Simulation summary

bare GaP(001)(2×4) mixed-dimer surface, neutral As atom on P's site, surface cell area 2.36 nm² by HSE06-D3(BJ)//r²SCAN+rVV10 (remark: r2SCAN+rVV10 missed its lab check) => segregation energy from the seventh atomic layer to the top atomic layer (negative if favourable) -0.30 eV, segregation energy from the seventh atomic layer to the third atomic layer (negative if favourable) -0.14 eV, segregation energy from the seventh atomic layer to the fifth atomic layer (negative if favourable) -0.06 eV